DFT results

We ran r2SCAN meta-GGA on Ta2NiRuSn2 (space group No. 122) and found that its m* of holes parallel to the (001) plane is 0.62 m₀ and its hole mass parallel to the c-axis is 0.70 m₀.
We ran r2SCAN meta-GGA on LiGdCr2O8 (space group No. 119) and found that its m* of holes parallel to the (001) plane is 4.2 m₀ and its hole mass parallel to the c-axis is 9.4 m₀.
We ran r2SCAN+U on adamite-type Co2(PO4)(OH) and found that its hole mass parallel to the c-axis is 1.9 m₀ and its effective mass of holes in the b direction is 3.2 m₀.
When double perovskite Ca2InSbO6 is calculated with r2SCAN meta-GGA, the valence-band hole effective mass at an angle of 12° to the reciprocal axis a* is 4.5 m₀, the effective mass of holes in the b direction is 5.3 m₀ and the hole effective mass at 12 degrees from the crystallographic c direction is 7.1 m₀.
When Ce(SeO3)2 (space group No. 14) is calculated with r2SCAN meta-GGA, the effective mass of holes in the b direction is 2.5 m₀, the mh* (6° from c*) is 2.9 m₀ and the mh* (6° from a) is 14 m₀.
We ran r2SCAN+rVV10 on Cs2Ce2S5 (space group No. 64) and found that its hole mass parallel to the c-axis is 1.2 m₀ and its effective mass of holes in the b direction is 1.2 m₀.
We ran r2SCAN+rVV10 on W2MoTe4Se2 (space group P3m1) and found that its m* of holes parallel to the (001) plane is 0.52 m₀.
We ran r2SCAN meta-GGA on CuZn2AsO6 (space group No. 15) and found that its hole eff. mass (7° from [101]) is 6.3 m₀, its effective mass of holes in the b direction is 14 m₀ and its hole effective mass at 20 degrees from the crystallographic c direction is 18 m₀.
We ran r2SCAN+U on V3O5F (space group No. 7) and found that its valence-band hole effective mass at an angle of 16° to the reciprocal axis a* is 11 m₀, its effective mass of holes in the b direction is 16 m₀ and its hole effective mass at 16 degrees from the crystallographic c direction is 17 m₀.
When BeInF3 (space group No. 62) is calculated with r2SCAN meta-GGA, the hole mass parallel to the c-axis is 0.61 m₀, the a-axis hole effective mass is 2.4 m₀ and the effective mass of holes in the b direction is 2.6 m₀.
When K2ClF6 (space group No. 12) is calculated with r2SCAN meta-GGA, the mh* (9° from a) is 15 m₀ and the mh* (9° from c*) is 18 m₀.
When Sr3Lu2O6 (space group I4/mmm) is calculated with r2SCAN meta-GGA, the m* of holes parallel to the (001) plane is 1.4 m₀.